| compound | space group | case | method | remark | result |
|---|---|---|---|---|---|
| rock salt scandium nitride | Fm3̄m, cubic | (001) facet, 13.6 Å thin film | DFT (PBE) | - | vacuum work function 3.6 eV |
| nickel germanide | - | (001)-oriented film, thickness ~12 Å, Al replacing the outermost Ge atoms | r2SCAN meta-GGA | - | vacuum work function 3.9 eV |
| Ga₂SeS | P3̄m1, trigonal | two-dimensional (2D) nanosheet, 1 ML | PBEsol+D3(BJ) | doubtful | E_vac − E_CBM 3.5 eV |
| NiSi | - | (001) film, about 14 Å thick, with Pd for the outermost Ni | PBE+rVV10L | - | vacuum work function 4.6 eV |
| Ge4SnSiN8 | Pm | - | MS2 | doubtful: it includes the strain energy of another functional's geometry | ΔHf -0.1 eV atom⁻¹ |
| Li₂PdGa | F4̄3m, cubic | (110) facet, 10.6 Å thin film | DFT (PBEsol) | - | γ_surf 1.0 J/m2 |
| InGaO₃ | R3̄, rhombohedral | - | SevenNet-0+D3(BJ) (machine-learned potential) | - | compression modulus 177 GPa |
| YMo₄N₅ | P4/mmm, tetragonal | neutral nitrogen monovacancy (4-fold site), 30-atom cell, chemical potentials of the pure elements | DFT (PBE) | doubtful: it includes the strain energy of another functional's geometry | formation energy 2.3 eV |